DFT results

We ran r2SCAN on a Zn atom (bonded to 5 O; 3.35 Å from the defect) at an O vacancy holding one H (charge +1; as H on metal; the missing O was bonded to 2 Ga and 1 Zn; nearest metals Ga at 1.8 Å, Ga at 2.1 Å, Ga at 3.2 Å, Zn at 3.4 Å and Zn at 3.4 Å) in amorphous In-Ga-Zn oxide (In:Ga:Zn = 1:1:2) (remark: such values missed their lab check; a learned potential made the glass; includes a lasting rearrangement of the glass) and found that its ⁶⁷Zn quadrupolar coupling constant C_Q is -21.7 MHz and its electric-field-gradient (EFG) asymmetry η is 0.22. When tetragonal P42/nmc ZrO2 with La substituting 12.5% of the cation sites and F substituting 6.25% of the anion sites (fully relaxed, single Zr28La4O60F4 SQS) is calculated with r2SCAN+rVV10 (remark: not checked against measurements; the tetragonal cell is distorted, and is tetragonal only on average), the ε∞ (mean) is 4.88. We ran RPBE on regular In–O bond near the interface between amorphous InGaZn4O7 and amorphous Al2O3 on top of it (2.0 Å into the amorphous InGaZn4O7 from interface 2, total charge 0, reaction: In-O + H2O → In-OH + H-O) (remark: one path at one site in one model; more than one step, with one saddle converged; not checked against measurements) and found that its energy at the top of the minimum-energy path relative to the unreacted neutral site and isolated H2O is 2.15 eV. We ran r2SCAN on an O atom (bonded to 3 Ga; 4.00 Å from the defect) at interstitial H (charge -1; as H on metal; nearest metals Ga at 1.6 Å, Ga at 2.4 Å, Ga at 2.9 Å, Ga at 3.0 Å and Zn at 3.1 Å) in amorphous Ga-Zn-O with Ga:Zn = 5:1 (remark: not checked against measurements; a learned potential made the glass; usually not the lowest form at this charge; without the cell's charged background, about 0.2 eV higher per unit of positive charge; with the core hole its sign may differ) and found that its initial-state O 1s core-level shift (CLS) from the mean O binding energy in the defect-free film is -0.36 eV and its initial-state chemical shift of the O 1s XPS binding energy from the same atom's defect-free value is -0.10 eV. We ran harmonic transition-state theory on rev-vdW-DF2 on the reaction Co(tmeda)Cl2* + H* → Co(tmeda)Cl* + HCl* on Al/Co-terminated CoAl(110) (tmeda: tetramethylethylenediamine) (remark: this method missed its lab check on barriers; only an estimate, as no saddle converged) and found that its log10 of the forward rate constant in site⁻¹ s⁻¹ at 200 °C and unit coverages is -0.8, its log10 of the forward rate constant in site⁻¹ s⁻¹ at 300 °C and unit coverages is 1.7, its log10 of the forward rate constant in site⁻¹ s⁻¹ at 400 °C and unit coverages is 3.4 and its log10 kb (s⁻¹ per site, unit coverages) at 300 °C is 9.9. When the reaction HF* → F* + H* on Ru(0001) precovered with 9.8 F per nm² (1.02 nm² cell) is calculated with optB88-vdW//rev-vdW-DF2 (remark: the same calculation in rev-vdW-DF2 missed its lab check on clean surfaces' barriers; an adsorbed state may be short-lived; the barrier may be too high, as the path starts above the reactants' lowest state; the layer rearranges into a higher form than its reference, and a lower one may exist), the reaction barrier measured from the adsorbed reactant is 1.62 eV. We ran DD-PBE0 on r2SCAN geometries on Rh_i in amorphous HfSiO4 (q = +2, midgap Fermi level, mean over the most stable site in each supercell) (remark: not checked against measurements; a learned potential made the glass) and found that its solution energy relative to an isolated Rh atom is -2.57 eV. When an O atom (bonded to 3 Ga; 2.70 Å from the defect) at an O vacancy holding one H (charge -1; as H on metal; the missing O was bonded to 3 Ga; nearest metals Ga at 1.4 Å, Ga at 1.6 Å, Ga at 2.2 Å, Ga at 3.4 Å and Zn at 3.4 Å) in amorphous Ga-Zn oxide (Ga:Zn = 2:1) is calculated with r2SCAN (remark: such values missed their lab check; a learned potential made the glass; metals trap two of the electrons, and in HSE06 such forms are almost never as stable as charge +1), the ¹⁷O QCC (C_Q) is 4.93 MHz and the electric-field-gradient (EFG) asymmetry η is 0.50. We ran LDA on Sc- and Ta-codoped o-Hf0.5Zr0.5O2 (Pca2₁), Sc at 6.25% and Ta at 6.25% of the cation sublattice (unstressed, a single quasi-random Hf14Zr14Sc2Ta2O64 supercell, uniform P reversal in which polar and spacer layers trade places) (remark: the same calculation in r2SCAN+rVV10 missed its lab check; another path to the same state is lower; real films switch at far lower fields) and found that its forward intrinsic coercive field (maximum-slope estimate from the switching path) is 20.4 MV/cm and its homogeneous-switching coercive field from the path's steepest slope, backward is 19.9 MV/cm. We ran transition-state theory on rev-vdW-DF2//r2SCAN+rVV10 on the reaction AlMe2(OiPr) → AlC4H10O* + CH3* (AlMe2(OiPr) = isopropoxodimethylaluminium) on amorphous SiO2 with 4.1 OH per nm² (1.45 nm² cell, gas at 10 Pa) (remark: this method missed its lab check on sticking probabilities; one patch of a glass that a learned potential made; the adsorbed and transition states count from slightly different forms of the surface; the slab has a lower form; with estimated vibrations) and found that its log10(r_net / s⁻¹) per site at 150 °C, competing reactions neglected is -30.3, its log10(r_net / s⁻¹) per site at 250 °C, competing reactions neglected is -23.2, its log10(r_net / s⁻¹) per site at 350 °C, competing reactions neglected is -20.0 and its log10(r_net / s⁻¹) per site at 450 °C, competing reactions neglected is -17.7. We ran PBE0-D3(BJ)/SMD//B3LYP-D4 on the aqueous cleavage of the Si-H bond of Si(SiH3)(CH3)(OH)-H (a cluster model of silicon with carbon) by OH⁻ (3 additional explicit water molecules, 1 M etchant, associative mechanism) (remark: this method missed its lab check; the change with temperature is unreliable) and found that its decadic logarithm of the Eyring–Polanyi rate per bond in s⁻¹ at 80 °C with etchant at 1 mol dm⁻³ is 3.8. When the reaction Co(tmeda)Cl2* + SiCl3* → Co(tmeda)Cl* + SiCl4* on Si-terminated CoSi2(111) (tmeda: tetramethylethylenediamine) is calculated with rev-vdW-DF2 (remark: this method puts whole depositions too far uphill), the reaction energy with each species adsorbed separately is -0.09 eV. When randomly placed interstitial B atoms in Ir in Fm-3m (c = 5.8/100 per lattice site) is calculated with PBEsol, the atomic RMSD from ideal lattice sites is 0.08 Å, the largest principal strain against the perfect crystal at equal volume (in any cell, uncertain by up to 2 points) is 0.1 % and the average interstitial–Ir coordination number is 6. When gaseous TiCpMe (name: (cyclopentadienyl)(methyl)titanium) is calculated with B2GP-PLYP-D3(BJ)//ωB97X-D3(BJ) (remark: not checked against measurements; a ground state's spin is unsure; more diffuse functions might bind the anion more), the adiabatic electron affinity Eea is 0.21 eV and the vertical detachment energy of the anion is 0.20 eV. We ran HSE06 on a N2 molecule at an interstitial site in amorphous InGaZnO with an In:Ga:Zn ratio of 2:1:3 (site: beside a void, form at q = 0: N2 molecule, metal bonds: none on either N, EC − EF = 0 eV, reference: N2(g)) (remark: a learned potential made the glass; not checked against measurements; without dispersion; one site in one model) and found that its charged-state formation energy (q = 0) is 0.91 eV. We ran PBEsol on Rh(111) with a top layer of composition Rh0.75Zn0.25 (remark: the added element's arrangement is assumed) and found that its WF is 5.11 eV. We ran LAK + Boltzmann transport with a constant relaxation time on AlB2-type HfB2 (at the r2SCAN equilibrium geometry) (remark: the same calculation in r2SCAN missed its lab check on Hall coefficients for a constant mean free path) and found that its low-field Hall coefficient R0 for H ∥ a at T = 295 K is -18.3 ×10⁻¹⁰ m³/C, its ordinary Hall resistivity per unit field ρH/B at 295 K for weak B along c (negative for electron-like conduction) is -10.5 ×10⁻¹⁰ m³/C and its direction-averaged initial slope dρ_H/dB of the ordinary Hall resistivity at 295 K (negative if electron-like) is -15.7 ×10⁻¹⁰ m³/C. We ran transition-state theory on RPBE on an isolated Mo adatom at the A step of stepped Co(0001) (square microfacet) (remark: the same calculation in r2SCAN+rVV10 missed its lab check on barriers; functionals disagree on its spin; the prefactor is assumed, and may be tenfold off; only a scale, as the barrier is under 3 kT) and found that its per-path rate constant for interlayer exchange down the step at 400 °C is 2.9e+11 s⁻¹. When IrGe4 in P3121 (r2SCAN structure) is calculated with PBEsol + Boltzmann transport with a constant mean free path (remark: the same calculation in r2SCAN missed its lab check; so anisotropic that a polycrystal's value can lie far from the mean), the low-field Hall coefficient R0 for H ∥ a at T = 295 K is 10.1 ×10⁻¹⁰ m³/C, the ordinary Hall resistivity per unit field ρH/B at 295 K for weak B along c (negative for electron-like conduction) is 33.0 ×10⁻¹⁰ m³/C and the direction-averaged initial slope dρ_H/dB of the ordinary Hall resistivity at 295 K (negative if electron-like) is 17.7 ×10⁻¹⁰ m³/C. When the band of the antisymmetric Al-N stretch of NH bonded to three Al (mixed with the skeletal bend at NH bonded to three Al; skeletal bend at Al bonded to F and three N; 7 modes per cell) on AlN(10-10), with one F on each top Al and one H on each top N (0.9 nm² cell) is calculated with rev-vdW-DF2, the mean bond distance of the stretching bonds is 1.893 Å. We ran PW6B95-D3(BJ)//ωB97X-D3(BJ) on the reaction Rh(acac) + SiH2Cl2 → Rh(SiH2Cl)(acac)Cl in the gas phase (acac: acetylacetonate) (remark: the same calculation in ωB97M-V missed its lab check on activation energies; a ground state's spin is unsure) and found that its ΔH‡ (298 K, triplet path, vs. separated reactants) is -72.0 kJ mol⁻¹. When the reaction [C8H17S]* + MoCl5 → Cl* + [C8H17S]MoCl4 at a full inhibitor layer of 1-octanethiol (bound by OctSH + OH* → C8H17S* + H2O; 4.5 per nm²), less one molecule per cell, on amorphous Al2O3 with 7.2 OH per 100 Å² of surface (supercell area of 1.11 nm²) is calculated with rev-vdW-DF2//r2SCAN+rVV10 (remark: not checked against measurements; from a constrained structure, not a true saddle; one patch of a glass that a learned potential made; the slab has a lower form; the true top may be higher), the ETS relative to the separated reactants is -0.54 eV and the activation barrier from the adsorbed state is 0.57 eV. When *SiBrI3 → *SiI3 + *Br on C54-TiSi2(111) (Si-terminated) is calculated with optB88-vdW//rev-vdW-DF2 (remark: the same calculation in rev-vdW-DF2 missed its lab check; only an estimate, as no saddle converged), the reaction barrier measured from the adsorbed reactant is 0.21 eV and the ETS − E(gas-phase reactant) is -0.63 eV. We ran r2SCAN+rVV10 on ZnEt2 adsorbed on bare amorphous InGaZnO4 (molecular adsorption, coverage 0.86 nm⁻²) (remark: one small patch, and a learned potential made the glass; at best metastable, as a reacted form is lower in r2SCAN+rVV10) and found that its surface deformation energy is 0.65 eV, its molecular deformation energy on adsorption is 1.14 eV, its interaction energy between the distorted adsorbate and distorted surface is -3.52 eV and its ΔEc,nl on adsorption (nonlocal dispersion term) is -0.47 eV.